Calculated properties

| crystal | case | theory | remark | shortest distance from the molecule's Hf to the surface's W [angstrom] | vertical position of the precursor's Hf atom relative to the topmost non-hydrogen atom of the unperturbed layer, positive above [angstrom] | Bader charge of the adsorbate [e] |
|---|---|---|---|---|---|---|
| clean tungsten (110) surface | tetrakis(dimethylamido)hafnium adsorbed on a full inhibitor layer of chlorotrimethylsilane (bound by SiMe3Cl → SiC3H9* + Cl*; 2.0 per nm²), less one molecule per cell,, 1.48 nm² of surface per supercell | r2SCAN+rVV10 | the inhibitors move aside, over an unknown barrier | 2.97 | -0.7 | -0.31 |